Calculations on Al3Ga2InP6 [P3m1] with rSCAN yield an E_f of -0.60 eV atom⁻¹.
Calculations on In2AuAg3MgCa [R-3m] with r²SCAN (remark: doubtful: it includes the strain energy of another functional's geometry) yield an E_f of -0.30 eV atom⁻¹.